DFT results

Calculations on Br5LiPb2 (I4/mcm, no. 140) with r²SCAN+rVV10 yield a lowest zone-center optical phonon frequency of -12 cm^-1 and a highest phonon frequency at Γ with the non-analytical term correction of 412 cm^-1.